When C11b CuZr₂(110) (11.3 Å thick film) is calculated with r2SCAN meta-GGA, the avg. NN distance rNN is 2.755 Å, the height difference between the highest and lowest nuclei in the film is 8.955 Å and the shortest nearest-neighbor distance is 2.728 Å.